{"compound": "hexagonal lanthanum oxysulfide", "system": "+1.5% biaxial strain in the (0001) plane", "method": "r2SCAN", "remark": "without LO-TO splitting", "highest phonon wavenumber at q = 0 (without LO–TO splitting) [cm^-1]": 416}
{"compound": "Sr2AuBiO6", "space_group": "C2/m, no. 12", "method": "MACE-MPA-0 (machine-learned potential)", "remark": "without LO-TO splitting", "highest phonon wavenumber at q = 0 (without LO–TO splitting) [cm^-1]": 622}
{"compound": "Hg5ZnS4Te2", "space_group": "P3m1", "method": "r2SCAN", "remark": "without LO-TO splitting", "highest phonon wavenumber at q = 0 (without LO–TO splitting) [cm^-1]": 308}
{"compound": "Zn3MgO", "space_group": "Pm-3m, no. 221", "method": "PBEsol", "remark": "without LO-TO splitting", "highest phonon wavenumber at q = 0 (without LO–TO splitting) [cm^-1]": 276}
{"compound": "V2Si2O7", "space_group": "Fd-3m", "method": "PBEsol", "remark": "without LO-TO splitting", "highest phonon wavenumber at q = 0 (without LO–TO splitting) [cm^-1]": 915}
{"compound": "ZnHgSSe", "space_group": "P3m1, no. 156", "method": "MACE-MPA-0+D3(BJ) (machine-learned potential)", "remark": "without LO-TO splitting", "highest phonon wavenumber at q = 0 (without LO–TO splitting) [cm^-1]": 291}
{"compound": "Ta2W2Ru", "space_group": "I4/mmm, no. 139", "method": "PBEsol", "remark": "without LO-TO splitting", "highest phonon wavenumber at q = 0 (without LO–TO splitting) [cm^-1]": 204}
{"compound": "Mo4Rh3Ni3", "space_group": "P3m1", "method": "MACE-MPA-0 (machine-learned potential)", "remark": "without LO-TO splitting", "highest phonon wavenumber at q = 0 (without LO–TO splitting) [cm^-1]": 241}